Calculated properties

N2 on an otherwise clean Rh(111) surface, associative (non-dissociative) adsorption at 1.01 nm⁻² / RPBE (remark: the same calculation in r2SCAN+rVV10 missed its lab check) / electronic adsorption energy ΔE_ads, exothermic negative: -0.25 eV
reaction Al(dmap)(CH3)* → Al(dmap)* + CH3* on Al-terminated θ-CuAl2(001), dmap: 1-dimethylamino-2-propoxide / r2SCAN+rVV10//rev-vdW-DF2 (remark: the same calculation in rev-vdW-DF2 missed its lab check) / intrinsic activation energy of the surface step, from the adsorbed reactant: 0.48 eV
HfO2 (Pca21), C on O's site next to Mg on Hf's site, in its lowest form at each charge / HSE06 hybrid DFT (remark: not checked against measurements) / ΔV_rel (q = +1, EF = EV): 1.6 Å^3 / ΔV_rel (q = +1, EF = EC): 3.0 Å^3
decomposition of chemisorbed or physisorbed CH3CH2CH3 to surface-bound CH3CH2CH2 and H on N/Ti-terminated TiN(100) / optB88-vdW//rev-vdW-DF2 (remark: the same calculation in rev-vdW-DF2 missed its lab check) / intrinsic activation energy of the surface step, from the adsorbed reactant: 1.56 eV / energy of the activated complex relative to the reactant in the gas phase: 1.11 eV